| Compound | Space group | System | Method | Remark | Result |
|---|---|---|---|---|---|
| gas-phase reaction Al(C2H5)2Cl → Al(C2H5)Cl + C2H5 | - | - | rev-vdW-DF2//PBE0-D3(BJ) | not checked against measurements | reaction enthalpy at 298 K 297.0 kJ/mol |
| aluminum | #225 | Zr on a lattice site | r2SCAN meta-GGA | - | relaxation volume (216-site supercell) 10.3 Å³; distance from the defect atom to the nearest Al atom 2.87 Å |
| KC8 | Fddd | r2SCAN structure, axes a < b < c | LAK | - | mean Fermi velocity 7.16 ×10⁵ m/s |
| HZO | #7 | vacancy–F defect pair (v_{O}–F_{O}), an ordered alloy, in its lowest form at each charge | r2SCAN meta-GGA | the supercell may bias an open shell's anisotropy; not checked against measurements | slope of the formation energy with tensile biaxial strain in the (001) plane (charge 0) -7 meV/%; slope of the formation energy with tensile strain under uniaxial stress along [100] (charge 0) 14 meV/% |
| amorphous SiO2 functionalized with Si-CH3 at 4.1 groups per nm² | - | etch step (*O)3Si(CH3) + HF(g) + HF(g) → (*O)2SiF(CH3) + *OH + HF(g) (HF breaking the Si-O back bond, with a second HF as the proton's relay), at the Si that starts bonded to O at 1.62, O at 1.64, O at 1.67 and C at 1.85 Å, whose 1.62 Å bond breaks, 1.45 nm² cell | HSE06-D3(BJ)//r²SCAN+rVV10 with a ωB97M-V cluster correction | not checked against measurements; a better way to the gas may need less; may include the release of crowding strain; one patch of a glass that a learned potential made; one site of one small amorphous model | desorption energy of the gaseous product 0.34 eV |
| amorphous InGaZnO4 of low density (5.24 g/cm³) | - | O atom (of a hydroxyl; neighbours Zn at 1.98 Å (which has 4 O), In at 2.15 Å (5 O), In at 2.31 Å (4 O); H at 0.967 Å; 0.97 Å from the defect) at interstitial H (charge -1; as a hydroxyl; nearest metals Zn at 2.5 Å, In at 2.7 Å, In at 2.7 Å, Zn at 3.1 Å and In at 3.3 Å) | HSE06 ΔSCF on r²SCAN geometries | a learned potential made the glass; it may ionize in a larger cell; metals trap two of the electrons, and in HSE06 such forms are almost never as stable as charge +1; includes a lasting rearrangement of the glass; without the cell's charged background, about 0.2 eV higher per unit of positive charge | core-level O 1s binding-energy shift (relative to its element's mean in the defect-free film) 1.06 eV |
| monoclinic (P21/c) Hf0.5Zr0.5O2 where La and Y occupy 3.12% and 3.12% of the cation sites and compensating vacancies occupy 1.56% of the O sites | - | stress-free, one quasi-random Hf15Zr15LaYO63 cell | HSE06 hybrid DFT | - | mean static permittivity (at fixed strain) 18.6; lowest principal static permittivity (at fixed strain) 16.0; middle principal static permittivity (at fixed strain) 19.4; highest principal static permittivity (at fixed strain) 20.4 |
| β-Si3N4(0001) with surface group densities of 6.0 nm⁻² (OH) and 6.0 nm⁻² (NH) | - | reaction O-H* + Hf(NO3)4 → O-Hf(NO3)3* + HNO3, 1.50 nm² cell, gas at 10 Pa | transition-state theory on ωB97M-V//r²SCAN+rVV10 | r2SCAN+rVV10 missed its lab check on sticking probabilities; includes a surface proton's move; the slab has a lower form | log10 of the net rate per site in s⁻¹, ignoring competing reactions (150 °C) -2.9; log10 of the net rate per site in s⁻¹, ignoring competing reactions (250 °C) 1.1; log10 of the net rate per site in s⁻¹, ignoring competing reactions (350 °C) 2.9; log10 of the net rate per site in s⁻¹, ignoring competing reactions (450 °C) 2.4 |
| Os | P63/mmc | - | r²SCAN with spin–orbit coupling | not checked against measurements | ballistic conductance per area (across the (0001) plane) 1.37 ×10¹⁵ S/m²; ballistic conductance per area (across the (10-10) plane) 1.07 ×10¹⁵ S/m²; ballistic conductance per area (across the (11-20) plane) 1.10 ×10¹⁵ S/m²; ballistic conductance per area (across the (10-11) plane) 1.28 ×10¹⁵ S/m²; ballistic conductance per area (mean over all planes) 1.28 ×10¹⁵ S/m² |
| an isolated pair of neutral H and Ag atoms | - | lowest electronic state found, relative to the separate atoms | scalar-relativistic LDA | not checked against measurements | interaction energy (0.05 Å apart) 8839.0 eV; interaction energy (0.07 Å apart) 5520.6 eV; interaction energy (0.1 Å apart) 3212.5 eV; interaction energy (0.125 Å apart) 2218.7 eV; interaction energy (0.15 Å apart) 1609.7 eV; interaction energy (0.2 Å apart) 947.1 eV |
| adsorbate-free MgO(100) | - | reaction Mg(HCOO)* + HCOOH(g) → Mg(HCOO)2* + H* (on O) at a top Mg atom (originally bonded to 5 O), 1.41 nm² cell | ωB97M-V//r²SCAN+rVV10 | not checked against measurements; a state may be metastable | reaction energy of the ligand's uptake -0.84 eV |
| amorphous In-Ga-Zn oxide (In:Ga:Zn = 1:3:6) | - | O atom (bonded to 1 Ga and 2 Zn; 3.00 Å from the defect) at interstitial H (charge +1; as a hydroxyl; nearest metals Ga at 2.4 Å, Zn at 2.4 Å, Ga at 2.6 Å, In at 2.9 Å and Ga at 3.1 Å) | r2SCAN meta-GGA | not checked against measurements; a learned potential made the glass; without the cell's charged background, about 0.2 eV higher per unit of positive charge; with the core hole its sign may differ | initial-state O 1s binding-energy shift (relative to its element's mean in the defect-free film) -0.08 eV; initial-state O 1s binding-energy shift (relative to the same atom without the defect) 0.14 eV |
| H⁻ + AlF2⁺ ion-pair channel of gas-phase AlHF2 under electron impact | - | - | CCSD(T)//ωB97X-D3(BJ) | not checked against measurements | thermochemical threshold energy at 0 K 11.58 eV |
| process e⁻ + Si2H5Cl → SiH2Cl + SiH3⁻ (dissociative attachment, gas phase) | - | parent molecule: chlorodisilane | B2GP-PLYP-D3(BJ)//ωB97X-D3(BJ) | not checked against measurements | thermochemical threshold energy at 0 K 1.96 eV |
| Si(100)-p(2×2) (clean, buckled dimers) | - | O atom (bonded to C, and to Si of the surface) of intact adsorbed HCOOH, coverage 0.85 per nm² | r²SCAN+rVV10 | at best metastable, as a reacted form is lower | bond length O-C 1.47 Å; bond length O-Si (to the surface) 1.68 Å; height above the adsorbate-free surface's top heavy atom 1.3 Å |
| the gas-phase ion-pair formation e⁻ + CoBr(CO) → CoBr⁻ + CO⁺ + e⁻ | - | - | ωB97M-V//ωB97X-D3(BJ) | not checked against measurements; a ground state's spin is unsure | thermochemical threshold energy at 0 K 14.37 eV |
| gas-phase reaction CH3Cl → CH3 + Cl | - | - | a collision-limit estimate on r²SCAN-D4//PBE0-D3(BJ) | not checked against measurements | log10 of an upper bound on the high-pressure rate constant in s⁻¹ (200 °C) -20.2; log10 of an upper bound on the high-pressure rate constant in s⁻¹ (300 °C) -13.7; log10 of an upper bound on the high-pressure rate constant in s⁻¹ (400 °C) -9.2 |
| amorphous oxide with a metal composition of In:Ga:Zn = 5:1:3 | - | O atom (bonded to 2 In and 1 Zn at 1.99 to 2.09 Å), defect-free, quenched sample 1 | r2SCAN meta-GGA | such values missed their lab check; a learned potential made the glass | quadrupole coupling C_Q of ¹⁷O 4.25 MHz; field-gradient asymmetry η 0.68 |
| the gas-phase dissociative electron attachment e⁻ + Ru(C4H6)(CO)2 → Ru(C4H6)(CO)⁻ + CO | - | ligand: butadiene | r²SCAN-D4//ωB97X-D3(BJ) | not checked against measurements | thermochemical threshold energy at 0 K 1.16 eV |
| Al7BN8 | Cm | W on Al's site, an ordered alloy, on the 4b site with 4 N neighbours at a mean 1.90 Å | r2SCAN meta-GGA | - | Bader charge of the W atom (defect charge +3) 2.54 e; Bader charge of the W atom (defect charge +2) 2.25 e; Bader charge of the W atom (defect charge +1) 1.92 e; Bader charge of the W atom (defect charge -1) 1.04 e |
| Ru(10-10)/O/Ru(10-10) sandwich (hcp Ru, 3.5 O atoms per nm²) | - | listed from the bottom up, close-packed rows parallel | r2SCAN meta-GGA | an idealized interface | mean Bader charge of the interlayer's O atoms -0.87 e; shortest O-Ru distance 1.93 Å |
| Ga2O3 with an amorphous structure | - | Ga atom (neighbours O at 1.87, 1.91, 1.91 and 2.00 Å; H at 1.74 Å; nearest metal Ga at 2.86 Å; 1.74 Å from the defect) at an O vacancy holding one H (charge +1; as H on metal; the missing O was bonded to 3 Ga; nearest metals Ga at 1.8 Å, Ga at 1.9 Å, Ga at 2.4 Å, Ga at 3.3 Å and Ga at 3.6 Å) | LAK ΔSCF on r²SCAN geometries | not checked against measurements; a learned potential made the glass; without the cell's charged background, about 0.2 eV higher per unit of positive charge | core-level Ga 2p binding-energy shift (relative to its element's mean in the defect-free film) 0.34 eV |
| amorphous oxide with a metal composition of In:Ga:Zn = 2:1:1 | - | Zn atom (bonded to 4 O at 1.89 to 2.02 Å), defect-free, quenched sample 5 | HSE06 on r²SCAN geometries | such values missed their lab check; a learned potential made the glass | quadrupole coupling C_Q of ⁶⁷Zn 17.7 MHz |
| bare monoclinic HfO2(-111) | - | band of the skeletal bend at N bonded to two C and two Hf (mixed with the rock of CH3 bonded to N; the higher in wavenumber of 2 such; one mode per cell) at the reacting site after the step SiMe3(NMe2) → SiMe3* + NMe2*, 1.3 nm² cell | r²SCAN+rVV10 | not checked against measurements; the product may have lower forms | infrared intensity (per cell, field normal to the surface) 3.1 km/mol |